Computed values

compound	symmetry	case	theory	remark	effective E_f of the defect in stoichiometric material at 300 °C [eV]
hexagonal niobium disilicide (NbSi2)	P6_222	V(Nb) defect	r2SCAN	this method missed its lab check on diffusion in compounds	2.41